Compound	Space group	System	Functional	Remark	Result
interstitial Si near the interface of HfO2/SiO2 on Si(001)	-	2.2 Å into the amorphous SiO2 from interface 2, the first interface of SiO2 with HfO2, bonded to 4 O at charge +2, bonded to 2 O at charge 0	DFT-r2SCAN	one site in one model; shallow levels aren't counted; includes a wider rearrangement of the stack; the defect moves or rebonds away from this site; its depth differs with its charge	equilibrium charge state at E_F = E_VBM of Si 2 e; charge state of lowest formation energy at the Si conduction band minimum 0.00 e
gas-phase dissociative electron attachment e⁻ + Cr(CO)4(SMe2) → Cr(CO)3(SMe2)⁻ + CO	-	-	B2GP-PLYP-D3(BJ)//ωB97X-D3(BJ)	not checked against measurements; the double hybrid and the other functionals disagree; spin-contaminated	thermochemical threshold at 0 K 1.76 eV
amorphous Ga-Zn oxide (Ga:Zn = 1:1)	-	Ga atom (bonded to 4 O; 3.27 Å from the defect) at interstitial H (charge +1; as a hydroxyl; nearest metals Zn at 2.4 Å, Zn at 2.4 Å, Zn at 2.4 Å, Zn at 2.7 Å and Ga at 2.7 Å)	DFT-r2SCAN	not checked against measurements; a learned potential made the glass; without the cell's charged background, about 0.2 eV higher per unit of positive charge; with the core hole its sign may differ	Ga 1s binding energy shift in the initial-state approximation, relative to the Ga mean in the pristine film 0.10 eV; initial-state Ga 1s core-level shift (CLS) from the same atom's binding energy in the pristine structure 0.07 eV
SiH2CH3(ads) → CH3(ads) + SiH2(ads) on mixed-terminated (Si/Ti) Ti5Si3(0001)	-	-	optB88-vdW//rev-vdW-DF2	not checked against measurements; the program warned about an electronic state	surface reaction energy ΔE, each adsorbate in its own cell -0.14 eV
reaction Cu(iPr-amd)* → Cu(CH3CH(CH2)NC(CH3)NCH(CH3)CH3)* + H* on Al-terminated θ-CuAl2(001) precovered with 1.1 iPr-amd per nm²	-	1.83 nm² cell, iPr-amd: N,N'-diisopropylacetamidinate	harmonic transition-state theory on rev-vdW-DF2	this method missed its lab check on clean surfaces' barriers; may be too fast, as any rise to the separated fragments isn't counted	200 °C forward rate constant, log10(k/s⁻¹) -3.0; 300 °C forward rate constant, log10(k/s⁻¹) -0.3; 400 °C forward rate constant, log10(k/s⁻¹) 1.5; log10 of the reactive sticking probability at 300 °C, assuming no blocking by the layer 0.0
Rh in place of one Si atom 4.2 Å below the Si-terminated TaSi2(10-12) surface	-	-	RPBE on rescaled rev-vdW-DF2 geometries	the same calculation in rev-vdW-DF2 missed its lab check on pure metals	Rh_Si defect formation energy with chemical potentials from solid Rh and solid Si 1.07 eV
reaction O2* → 2 O* on Ir(211) precovered with 1.6 hfac per nm²	-	1.82 nm² cell, hfac: hexafluoroacetylacetonate	RPBE//rev-vdW-DF2	not checked against measurements	surface reaction energy ΔE, each adsorbate in its own cell -2.07 eV
amorphous InGaZnO_x (In/Ga/Zn molar ratio 1/3/2)	-	O atom (of a hydroxyl; neighbours Ga at 1.88 Å (which has 5 O), Zn at 2.10 Å (5 O); H at 0.971 Å; 0.97 Å from the defect) at an O vacancy holding two H (charge +2; as one H on metal and a hydroxyl; the missing O was bonded to 1 Ga and 3 Zn; nearest metals Zn at 1.8 Å, Zn at 1.9 Å, Ga at 2.2 Å, Zn at 2.9 Å and Ga at 3.3 Å)	r²SCAN ΔSCF	a learned potential made the glass; without the cell's charged background, about 0.2 eV higher per unit of positive charge	E_B(O 1s) − ⟨E_B(O 1s, defect-free film)⟩ 0.75 eV
the reaction 1/2 [Cu(Me-amd)]2(g) + 1/2 AlI3(g) → Cu(s) + 1/2 AlI(g) + CH3CHNCH3(g) + HCN(g) + HI(g)	-	Me-amd: N,N'-dimethylacetamidinate	ωB97M-V with measured sublimation enthalpies	this method missed its lab check	298 K reaction enthalpy 2.70 eV
cubic cadmium sulphide	No. 216	Te-for-S substitution	DD-RSH-CAM	-	maximum stable charge state, q_max 2 e; q_min (lowest stable charge state) 0.00 e
amorphous ZrO2	-	reaction Zr-O + CH3OH → Zr-OCH3 + H-O of one molecule with one Zr-O bond, at one 2.18 Å bond picked for a low product, with the attacked Zr bonded to 6 O, and the leaving O to 4 Zr at angles of 100°, 103° and 106° to the bond	transition-state theory on r²SCAN+rVV10	not checked against measurements; a learned potential made the glass; other bonds change too; may be several orders of magnitude too high; the search is unsure in glasses with a metal; the attacked bond doesn't fully break; no tunnelling or back reaction	log₁₀ k (k in s⁻¹, from the reactant complex, 25 °C) -9.4; reaction rate per bond at 25 °C in equilibrium with a gas reservoir at 1 bar (log10 of the value in s⁻¹) -25.5
SiO2 on Si(001)	-	O atom (bonded to 2 Si at 1.63 to 1.64 Å with an angle of 149°; 1.6 Å from the defect's centre; 0.7 Å into the Si from the interface) at a Si dangling bond (backed by two Si and one O) (charge 0; spin moment 1 μB; 1.3 Å into the Si from the interface) in a stack	DFT-HSE06	one small model of the interface	IAO partial charge on O in the ground state -0.88 e
amorphous GeSe2	-	reaction Se-Se + HBr → Se-Br + H-Se of one molecule with one Se-Se bond, mean over 3 typical bonds	rev-vdW-DF2 on r²SCAN+rVV10 geometries	barely checked against measurements; a learned potential made the glass; probably about 0.2 eV too low, to judge by coupled cluster on molecules; many such bonds gave no path; at some sites the attacked bond doesn't fully break; at some sites it includes a lasting rearrangement of the glass	E(TS) − E(free molecule) − E(empty glass) 0.83 eV
CH3OH* → CH2OH* + H* on Ru(0001) precovered with 0.6 cymene nm⁻²	-	1.59 nm² cell, cymene: p-cymene	rev-vdW-DF2	this method missed its lab check on clean surfaces' barriers	E_a from the adsorbed reactant 0.67 eV; reverse activation energy relative to the separately adsorbed products 0.91 eV
amorphous-phase La2Si2O7	-	reaction Si-O + HF → Si-F + H-O of one molecule with one Si-O bond, representative scissile bond of 1.66 Å, attacked Si center 4-fold coordinated by O, departing O 2-fold by Si with a bond angle of 118°	r²SCAN+rVV10	barely checked against measurements; a learned potential made the glass; other bonds change too; probably about 0.2 eV too low, to judge by coupled cluster on molecules; the search is unsure in glasses with a metal; the highest of 2 saddles; the attacked bond doesn't fully break	E(TS) − E(free molecule) − E(empty glass) 0.54 eV
polar orthorhombic Hf0.5Zr0.5O2 (Pca2₁) with N on 3.12% of anion sites, charge-compensated by vacancies on 1.56% of O sites	-	ε_biax = -2%, (001) film, one Hf16Zr16O61N2 SQS, monodomain, axes: 1 long, 3 along P (P = 0 in fluorite)	DFT-PBEsol	not checked against measurements; functionals disagree widely	stress-form piezoelectric constant (e33) -0.51 C m⁻²
NiSi2	Fm-3m	interstitial Ti next to a vacancy of Ni, in a hole beside the vacant site	DFT-r2SCAN	not checked against measurements; the real crystal may never be dilute in its defects	E_f − E_f(Ti_Ni) -0.18 eV; defect formation energy relative to the lowest-energy Ti site at the Ni-rich limit where a native defect becomes spontaneous 1.52 eV; defect formation energy relative to the lowest-energy Ti site at the Si-rich limit where a native defect becomes spontaneous 0.00 eV; formation energy relative to the most stable Ti site, at the midpoint of the chemical potential range 0.49 eV
4H-SiC	P63mc	Mg on Si's site next to P on Si's site, 4H polytype, charge 0, spin 1/2, on the quasi-cubic site of Si and the quasi-cubic site of Si, about C1 symmetry, nucleus: Mg with 4 C at 2.06 to 2.19 Å, part of the defect, 2.19 Å from the atom with the most spin	DFT-HSE06	-	²⁵Mg NQCC 16.8 MHz; quadrupolar asymmetry parameter η_Q 0.34; site spin magnetisation (Voronoi-cell integration) 0.051 electrons; l = 0 projected spin population in the atom's PAW sphere -0.002 electrons; p-orbital spin population in the atom's PAW sphere 0.015 electrons; d-orbital spin population in the atom's PAW sphere 0.006 electrons
NH3(a) → NH2(a) + H(a) on RuAl(110)-Al/Ru	-	-	rev-vdW-DF2	this method missed its lab check	E_a from the adsorbed reactant 1.14 eV; energy of the activated complex relative to the reactant in the gas phase 0.07 eV
Ir at the Σ5 (310)[001] symmetric tilt grain boundary in bcc Mo	-	one solute atom per 0.78 nm²	DFT-r2SCAN	only its sign was checked against measurements	ΔW_sep per solute atom (Rice-Wang), solute at the most stable site of either fracture surface, negative for embrittlement -0.29 eV; work of separation with solute minus that without, per area (solute at the most stable site of either fracture surface) -0.06 J m-2
a-HfO2 terminated by OH at an areal density of 6.7 nm⁻²	-	band of the Si-O stretch of O bonded to Hf and Si (one mode per cell) at the reacting site after the step O-H* + SiMe3(NMe2) → O-SiMe3* + HNMe2, slab model with a cell area of 1.2 nm²	rev-vdW-DF2	such values missed their lab check in r2SCAN+rVV10; one small patch, and a learned potential made the glass; the product may have lower forms	harmonic frequency 925 cm⁻¹
wurtzite gallium nitride	No. 186	defect pair of a Ca-for-Ga substitution and a Zn-for-Ga substitution, -1 charge state, S = 1/2, symmetry close to Cs	DD-PBE0 on HSE06 geometries	-	spin population summed over all Ca atoms 0.04 electrons; spin population summed over all Ga atoms -0.01 electrons; spin population summed over all N atoms 0.96 electrons; spin population summed over all Zn atoms 0.02 electrons
decomposition of adsorbed Mo(NH3)P to adsorbed MoP and NH3 over the Mo/N-terminated (001) surface of β-Mo2N	-	-	harmonic transition-state theory on r²SCAN+rVV10//rev-vdW-DF2	the same calculation in rev-vdW-DF2 missed its lab check on barriers	200 °C forward rate constant, log10(k/s⁻¹) 3.7; 300 °C forward rate constant, log10(k/s⁻¹) 5.2; 400 °C forward rate constant, log10(k/s⁻¹) 6.3
tetragonal SrTiO3	I4/mcm	Au on Ti's site, net spin 0 μB at charge +1 and 1 μB at charge 0	DFT-r2SCAN	one charge is never the lowest (negative U); depends on the cell's size; may include a distortion of the host itself; such values missed their lab check	reorganization energy in charge state +1, from the optimized geometry of charge state 0 1.16 eV; S_HR in charge state +1, from the geometry of charge state 0 56; effective vibrational energy ħΩ of the charge +1 state along the +1/0 configuration coordinate 16 meV; reorganization energy in charge state 0, from the optimized geometry of charge state +1 1.11 eV; S_HR in charge state 0, from the geometry of charge state +1 50; effective vibrational energy ħΩ of the charge 0 state along the +1/0 configuration coordinate 17 meV